Formula	Symmetry	Theory	Result
CsSbO2	P21/m	HSE06+D3	calculated lowest direct bandgap 4.00 eV; volumetric mass density 5.25 g/cm3
GeSi2Se6	P1	r²SCAN	net spin moment 0.00 μB/atom
CoScC2	Amm2	r²SCAN	calculated bandgap energy 0.00 eV
Al4CaLi	R-3m	isotropic Eliashberg theory in PBEsol	isotropic Eliashberg T_c 2.2 K